First-principles data

compound	case	theory	remark	result
O-precovered Ru(0001) (θ = 0.25 ML, hcp hollows, 2×2 structure)	methoxo(methyl)bis(methylcyclopentadienyl)hafnium adsorbed, 1.01 nm² periodic slab, gas held at 10 Pa	transition-state theory on rev-vdW-DF2//r2SCAN+rVV10	not checked against measurements; crowded by its periodic images	base-10 logarithm of the equilibrium fractional coverage of the intact adsorbate at 250 °C, without reactions -5.3
clean TiN (100) facet	reaction [C7H8N]* + Ru(tmm)(CO)3 → [C7H8N]Ru(tmm)(CO)2* + CO (Ru(tmm)(CO)3 = tricarbonyl(trimethylenemethane)ruthenium) at a full inhibitor layer of p-toluidine (bound by toluidine → C7H8N* + ½ H2; 5.6 per nm²), less one molecule per cell,, 1.78 nm² periodic slab, gas held at 10 Pa	transition-state theory on rev-vdW-DF2//r2SCAN+rVV10	not checked against measurements; from a constrained structure, not a true saddle; its electronic state is in doubt; the final products' energy is unknown; with estimated vibrations	log10(r_net / s⁻¹) per site at 150 °C, competing reactions neglected -108.7; log10(r_net / s⁻¹) per site at 250 °C, competing reactions neglected -88.4; log10(r_net / s⁻¹) per site at 350 °C, competing reactions neglected -74.6
hydroxylated (-111) surface of monoclinic HfO2 with terminal and bridging OH coverages of 2.3 and 2.3 nm⁻², respectively	reaction [C4H9S]* + HfCl4 → Cl* + [C4H9S]HfCl3* at a full inhibitor layer of butanethiol (bound by BuSH + OH* → C4H9S* + H2O; 3.8 per nm²), surface cell area 1.31 nm²	HSE06-D3(BJ)//r2SCAN+rVV10	not checked against measurements	reaction energy between isolated reactants and isolated products 0.59 eV
Cu (111), bare	(2,4-dimethylpentadienyl)(ethylcyclopentadienyl)ruthenium adsorbed on a full inhibitor layer of acetic acid (bound by AcOH → C2H3O2* + ½ H2; 6.7 per nm²), less one molecule per cell,, 1.48 nm² periodic slab, gas held at 10 Pa	transition-state theory on r2SCAN+rVV10	not checked against measurements; with estimated vibrations	base-10 logarithm of the equilibrium fractional coverage of the intact adsorbate at 250 °C, without reactions -8.5
Si(110), with one H on each top Si atom	GeCl4 adsorbed, 1.25 nm² cell	r2SCAN+rVV10	-	Δμz of the cell on adsorption, with z along the outward normal and positive meaning positive end outward 0.01 e Å; ΔE_ZPE of adsorption 0.01 eV; adsorption entropy from harmonic vibrational frequencies at 250 °C and 1 bar -149 J/(mol K)
methylated amorphous SiO2 with 2.8 Si-CH3/nm² and 1.4 OH/nm² (model of SiOCH)	reaction O-H* + Si(NCO)4 → O-Si(NCO)3* + HNCO at a full inhibitor layer of (dimethylamino)trimethylsilane (bound by SiMe3(NMe2) + H* → SiC3H9* + C2H7N; 0.7 per nm²), 1.45 nm² periodic slab, gas held at 10 Pa	transition-state theory on r2SCAN+rVV10	not checked against measurements; one patch of a glass that a learned potential made; the slab may have a lower form; with estimated vibrations	log10 of the first-order rate constant for desorption of the gaseous product in s⁻¹ at 250 °C 12.5; decadic logarithm of the reaction probability per incident molecule at 250 °C -16.8
W (110), bare	H2O adsorbed on a full inhibitor layer of butanethiol (bound by BuSH → C4H9S* + ½ H2; 6.1 per nm²), 1.48 nm² periodic slab, gas held at 10 Pa	transition-state theory on optB88-vdW//r2SCAN+rVV10	r2SCAN+rVV10 missed its lab check on layers' densities and losses; includes a rearrangement of the surface	base-10 logarithm of the equilibrium fractional coverage of the intact adsorbate at 250 °C, without reactions -12.2